First-principles data

r²SCAN+rVV10 run on BaPbS2 (space group P4/mmm, #123) finished: conduction-band density of states effective mass = 0.42 m_0, electron effective mass in the lightest direction = 0.16 m_0, electron effective mass in the heaviest direction = 0.82 m_0, CB to CB+1 separation ΔE at the CBM k-point = 0.48 eV, hole DOS mass = 0.37 m_0, effective hole mass m_h* along the direction of smallest mass = 0.24 m_0
r²SCAN run on Ac2MgTiO6 (space group P21/m) finished: static relative permittivity = 70.7
r²SCAN run on B20 AlPd finished: volume per atom = 14.4 Å^3/atom
HSE06 with spin-orbit coupling run on H2Na2Pd (space group I4/mmm, #139) finished: SOC-included electronic gap at the HSE06 level = 0.00 eV, signed inversion gap at the HSE06 level (positive if normal, negative if inverted) = 1.12 eV, HSE06 topologically non-trivial gap = 0.00 eV